Calculated properties

* (11-20)-oriented 4H-SiC surface: HSE06, as a correction to r2SCAN+rVV10 IP (HSE06) 6.44 eV, HSE06 electron affinity of the most stable surface 3.29 eV [experiment: SiC (4H, P63mc): electron affinity = 3.1 eV; SiC (phase not stated): ionisation energy = 6.5 eV (approximate value)]
* Na-Pt-Ag-Sn compound Na3PtAg2Sn3 (Pnma, orthorhombic), (010) facet: r²SCAN surface energy 0.55 J/m²
* (001)-oriented Al1 Os4 Sc1 Ta1 Ti1 surface (P4/mmm, tetragonal): r²SCAN surface energy 3.20 J/m²
* TlIn7P8 (thallium indium phosphide) (P-42m, tetragonal): r2SCAN+rVV10 total magnetic moment per atom 0.00 μB/atom
* Hg1 S2 Se2 W2 (P-3m1, trigonal): r2SCANh enthalpy of formation -0.64 eV/atom
* LiTlCa2O4 (I4/mmm): r2SCAN+rVV10 mean atomic volume 12.9 Å³ per atom
* ZnZr8N4 (zinc zirconium nitride) (I4/m, tetragonal): r²SCAN enthalpy of formation -1.25 eV/atom
* LiNb4O8 (lithium niobium oxide) (P-1, triclinic): r²SCAN mean atomic volume 11.1 Å³ per atom